Computed values

crystal & space group & theory & remark & result \\
\hline
Al4CaO7 & C2/c & DFT-r2SCAN & - & temperature derivative of the valence band maximum energy at 300 K without thermal expansion 0.72 meV/K; VBM ZPR (fixed lattice) 494 meV; phonon-induced shift of the valence band top at T = 300 K in a fixed cell 617 meV \\
ZB InP & - & DFT-r2SCAN & - & temperature derivative of the valence band maximum energy at 300 K without thermal expansion 0.15 meV/K; VBM ZPR (fixed lattice) 26 meV; phonon-induced shift of the valence band top at T = 300 K in a fixed cell 57 meV \\
MoO3 & Pna2_1 & DFT-r2SCAN & - & temperature derivative of the valence band maximum energy at 300 K without thermal expansion 0.59 meV/K; VBM ZPR (fixed lattice) 310 meV; phonon-induced shift of the valence band top at T = 300 K in a fixed cell 426 meV \\
F4PdSr & I4/mcm & DFT-r2SCAN & By 300 K the gap moves by over half of itself, which is too much for a theory of second order & temperature derivative of the conduction band minimum energy at 300 K without thermal expansion -1.04 meV/K; fixed-lattice zero-point renormalisation of the conduction band edge -446 meV; fixed-lattice ΔE_CBM(300 K) -602 meV \\
PtS & P4_2/m & DFT-r2SCAN & - & temperature derivative of the valence band maximum energy at 300 K without thermal expansion 0.05 meV/K; VBM ZPR (fixed lattice) 9 meV; phonon-induced shift of the valence band top at T = 300 K in a fixed cell 20 meV \\
half-Heusler AsCdLi & F-43m & DFT-r2SCAN & - & temperature derivative of the conduction band minimum energy at 300 K without thermal expansion -0.05 meV/K; fixed-lattice zero-point renormalisation of the conduction band edge -19 meV; fixed-lattice ΔE_CBM(300 K) -26 meV \\
ordered Mg0.5Cd0.5O & R-3m & DFT-r2SCAN & - & temperature derivative of the conduction band minimum energy at 300 K without thermal expansion -0.24 meV/K; fixed-lattice zero-point renormalisation of the conduction band edge -123 meV; fixed-lattice ΔE_CBM(300 K) -158 meV \\
cubic GaP & - & DFT-r2SCAN & - & temperature derivative of the valence band maximum energy at 300 K without thermal expansion 0.14 meV/K; VBM ZPR (fixed lattice) 31 meV; phonon-induced shift of the valence band top at T = 300 K in a fixed cell 58 meV \\
MgS3Zn2 & Cmc2_1 & DFT-r2SCAN & - & temperature derivative of the conduction band minimum energy at 300 K without thermal expansion -0.31 meV/K; fixed-lattice zero-point renormalisation of the conduction band edge -65 meV; fixed-lattice ΔE_CBM(300 K) -130 meV \\
Ba3O5Si & I4/mcm & DFT-r2SCAN & - & temperature derivative of the valence band maximum energy at 300 K without thermal expansion 0.46 meV/K; VBM ZPR (fixed lattice) 240 meV; phonon-induced shift of the valence band top at T = 300 K in a fixed cell 324 meV \\
B2Ba2MgS6 & C2/m & DFT-r2SCAN & - & temperature derivative of the conduction band minimum energy at 300 K without thermal expansion -0.24 meV/K; fixed-lattice zero-point renormalisation of the conduction band edge -95 meV; fixed-lattice ΔE_CBM(300 K) -141 meV \\
AgO2Y & P6_3/mmc & DFT-r2SCAN & - & temperature derivative of the valence band maximum energy at 300 K without thermal expansion 0.10 meV/K; VBM ZPR (fixed lattice) 171 meV; phonon-induced shift of the valence band top at T = 300 K in a fixed cell 179 meV \\